First-principles data

TaNb2 (I4/mmm), (001) surface, 14.8 Å film
functional: MS-PBEl
remark: doubtful: it includes the strain energy of another functional's geometry
surface formation energy: 2.40 J m-2

Sb₄SeTe₅ (#8), neutral point defect V_{Te} (site 2 of 5), 30-atom host supercell, chemical potentials taken from the elemental phases
functional: PET-OMAD-S+D3(BJ) (machine-learned potential)
E_f: 1.44 eV